Simulation summary

amorphous La2Si2O7, one triplet O2 molecule | r2SCAN on r2SCAN+rVV10 geometries (remark: not checked against measurements; a learned potential made the glass; the search can miss sites where the gas takes an electron or reacts) | solution energy at the most stable site (relative to the free gas, negative if bound, median of 5 cells) 0.41 eV
amorphous mixed oxide of indium, gallium and zinc in the atomic proportions 1:1:4, Zn atom (neighbours O at 1.97, 1.99, 2.27 and 2.29 Å; H at 1.64 Å; nearest metal Ga at 2.87 Å; 1.64 Å from the defect) at interstitial H (charge -1; as H on metal; nearest metals Zn at 1.6 Å, Zn at 1.7 Å, In at 2.9 Å, In at 2.9 Å and Zn at 3.0 Å) | r2SCAN (remark: not checked against measurements; a learned potential made the glass; usually not the lowest form at this charge; without the cell's charged background, about 0.2 eV higher per unit of positive charge; with the core hole its sign may differ) | initial-state Zn 1s binding energy relative to the average for zinc in the defect-free film 0.38 eV | defect-induced initial-state shift in the Zn 1s binding energy of the same atom 0.24 eV
gaseous Ta(NtBu)(NMe2)2, name: (tert-butylimido)bis(dimethylamido)tantalum | G0W0@ωB97X-D3(BJ)//ωB97X-D3(BJ) (remark: not checked against measurements) | binding energy of occupied level 7 counted down from the HOMO, degenerate levels counted once 11.8 eV | binding energy of occupied level 8 counted down from the HOMO, degenerate levels counted once 12.1 eV | binding energy of occupied level 9 counted down from the HOMO, degenerate levels counted once 12.7 eV | binding energy of occupied level 10 counted down from the HOMO, degenerate levels counted once 12.9 eV | binding energy of occupied level 11 counted down from the HOMO, degenerate levels counted once 13.2 eV | binding energy of occupied level 12 counted down from the HOMO, degenerate levels counted once 13.5 eV
amorphous mixed oxide of indium, gallium and zinc in the atomic proportions 2:3:1, Zn atom (bonded to 5 O at 1.92 to 2.17 Å), defect-free, melt-quenched sample 5 | r2SCAN with semicore states (remark: such values missed their lab check; a learned potential made the glass) | C_Q(⁶⁷Zn) -11.2 MHz
Ta at the Ir/β-Si3N4 coincidence phase boundary, (111) plane of Ir against (0001) plane of β-Si3N4, area per solute 1.60 nm², supercell with 25:3 surface cells, rotation angle 30°, in-plane strains in Si3N4 of 3.2% and 3.2% | r2SCAN (remark: not checked against measurements; an idealized interface, with no sites tried inside the Si3N4; the fracture surfaces are metastable; includes a transfer of charge that parted faces wouldn't have) | solute segregation energy to the free Si3N4 fracture surface relative to a substitutional site in bulk Ir (negative if bound) 2.58 eV
decomposition of AlH(CH3)2* to AlH(CH3)* + CH3* on CH3-covered Al/Ir-terminated IrAl(110) at 7.8 CH3/nm², slab cell with a surface area of 1.02 nm² | r2SCAN+rVV10//rev-vdW-DF2 (remark: this method puts whole depositions too far uphill; an adsorbed state may be short-lived; the surface itself rearranges; the layer rearranges into a higher form than its reference, and a lower one may exist) | reaction energy with each species adsorbed separately -0.10 eV
Ga2O3 in non-crystalline form, one triplet O2 molecule | PBE0-D3(BJ) on r2SCAN+rVV10 geometries (remark: not checked against measurements; a learned potential made the glass; the search can miss sites where the gas takes an electron or reacts; in some cells the gas only turns or shifts at the saddle, or the gas is partly an ion, which semilocal DFT favours, or some of the gas's spin passes to the glass, or the barrier is only a lower bound for its path, or a lower path may be missing) | permeation energy barrier ΔE_perm (top of the easiest pathway through the glass, with the free gas as zero), median value for 5 cells 3.66 eV | median E_a for diffusion (highest transition state on the easiest route through the glass vs. the most stable site, n = 5 cells) 2.83 eV
Si(110), with one H on each top Si atom, then modified (added HF: 1.6 per nm²), recoil ejection of H from the surface, kick along the outward normal to the H atom, which has 1 H-Si bond to the surface and lies 0.71 Å below the highest atom, 1.25 nm² cell at 0 K, one trajectory after a recoil of 4.434 eV | r2SCAN molecular dynamics | surface-normal KE of H (t = 1.88 fs) 4.01 eV | surface-normal KE of H (t = 3.95 fs) 2.79 eV | surface-normal KE of H (t = 6.54 fs) 1.40 eV | surface-normal KE of H (t = 10.15 fs) 0.65 eV | surface-normal KE of H (t = 14.98 fs) 0.35 eV | surface-normal KE of H (t = 22.2 fs) 0.21 eV
cristobalite-like GeSe2 [#122], Te substituting for Se (Te_Se) | HSE06 (remark: a charge may not be stable; the host's gap may be too narrow) | (0/2-) charge transition level above the VBM 2.17 eV | (0/2-) charge transition level below the CBM 0.27 eV
GaAs [#216], Ni_i at the Ga core of the Lomer edge dislocation, Burgers vector 1/2⟨110⟩, line along ⟨110⟩, glide plane (001), core structure: 5/7 ring, one defect per 16.0 Å of line | r2SCAN (remark: this method missed its lab check in Si; may be much too strong, as the cell's other dislocations add to the shear; the crystal between the cell's cores is strongly sheared) | binding energy to the dislocation in charge state 0 (positive = attractive) 0.63 eV
amorphous gallium zinc oxide with an atomic Ga:Zn ratio of 2:1, O atom (bonded to 2 Ga and 1 Zn; 3.47 Å from the defect) at interstitial H (charge +1; as a hydroxyl; nearest metals Ga at 2.4 Å, Zn at 2.4 Å, Ga at 2.6 Å, Ga at 3.1 Å and Ga at 3.3 Å) | HSE06 on r2SCAN geometries (remark: such values missed their lab check; a learned potential made the glass) | ¹⁷O NMR quadrupolar coupling parameter C_Q 5.11 MHz
reaction Rh(CH2CHCH2)(CO)2* → Rh(CH2CHCH2)(CO)* + CO* on Si-terminated MnP-type RhSi(011) (axes b < a < c) precovered with 7.6 I per nm², slab cell with a surface area of 1.58 nm² | rev-vdW-DF2 (remark: this method missed its lab check on clean surfaces' barriers) | transition-state energy relative to the gas-phase reactant 0.54 eV